DFT results

According to GGA-PBEsol, the (11-20) surface of hexagonal WO3 (P6/mmm) (12.3 Å film) has a mean nearest-neighbour distance of 1.900 Å, a film thickness measured between the outermost atomic centers of 10.61 Å and a minimum distance between any two atoms of 1.850 Å.

According to GGA-PBEsol, a two-dimensional crystal of TaWTe3S has a DOS near E_F (about ±0.4 eV) of 0.568 states/eV per atom and an alloy formation energy referenced to the corresponding TaWS4 and TaWTe4 sheets of 23.50 meV per atom.

At the LDA level, the (100) surface of Cu2Sb-type MnAlGe (P4/nmm) (3.8 Å film) shows a magnetic moment per atom of 0.9 μB/atom.

According to GGA-PBE, B at the Si position (B_Si) (site 3 of 4) in monoclinic Sn2Si4C5Ge (No. 8) (x_B = 25%) (remark: doubtful) has a DOS near E_F (about ±0.4 eV) of 0.064 states/eV per atom.

At the GGA-PBE level, a neutral P-on-Br antisite (P_Br) in a sheet of MoPBr (36-atom host supercell) shows a thickness between the outermost atoms of 3.496 Å, an average outward relaxation of the first-neighbor shell around the defect of 0.054 Å and a maximum host-atom displacement of 0.093 Å.

According to r²SCAN, SbAsTa2O8 (Pnn2) (remark: doubtful: it includes the strain energy of another functional's geometry) has an enthalpy of formation of -2.4 eV per atom.

According to AM05, tetragonal CuAgBr2 (No. 115) (remark: doubtful: the cell and its end members may not have kept one structure) has an excess enthalpy over a mechanical mixture of F-43m AgBr and F-43m CuBr of 6.734 meV per atom.

According to PET-OMat-S (machine-learned potential), a vacancy-ordered double perovskite rubidium hexachlorotitanate(111) slab (No. 225) (5.7 Å thick) has a surface formation energy of 0.0 J/m^2.